Simulation summary

When Ti2PtNiGe2 (titanium platinum nickel germanide) (P-4m2, no. 115) is calculated with DFT-PBEsol, the conduction-band effective mass is 0.91 mₑ.
When W3MoSSe7 (P3m1, no. 156) is calculated with r2SCAN+rVV10, the conduction-band effective mass is 0.51 mₑ.
We ran r2SCAN+rVV10 on KNa2SbI6 (P4/m, no. 83) and found that its conduction-band effective mass is 0.13 mₑ.
We ran DFT-PBEsol on Mg3Zn2S5 (magnesium zinc sulfide) (Immm, no. 71) (remark: doubtful) and found that its conduction-band effective mass is 0.34 mₑ.
We ran WC on TiSi5N8 (F-43m, no. 216) and found that its conduction-band effective mass is 1.43 mₑ.
We ran DFT (LDA) on Se3Cl2 (P2_1/c, no. 14) (remark: doubtful) and found that its conduction-band effective mass is 1.02 mₑ.
We ran DFT (LDA) on Mg3Zn5S8 (magnesium zinc sulfide) (Pm, no. 6) (biaxial ε∥ = +2%, (100) plane) and found that its conduction-band effective mass is 0.19 mₑ.
We ran DFT-PBEsol on Sc5In2GaN8 (scandium indium gallium nitride) (Cm, no. 8) (uniaxial strain ε = +1.5% along [100]) and found that its conduction-band effective mass is 0.42 mₑ.
We ran DFT-PBE on Li2CaI4 (lithium calcium iodide) (P-42m, no. 111) and found that its conduction-band effective mass is 0.41 mₑ.
When Sn3SiO8 (Immm, no. 71) is calculated with DFT-PBE, the conduction-band effective mass is 0.22 mₑ.
When La4Ti3O12 (lanthanum titanium oxide) (R-3, no. 148) is calculated with DFT-PBE (remark: doubtful), the conduction-band effective mass is 1.99 mₑ.
We ran DFT-PBE on Sn2SbTaO6 (I4/m, no. 87) and found that its conduction-band effective mass is 0.37 mₑ.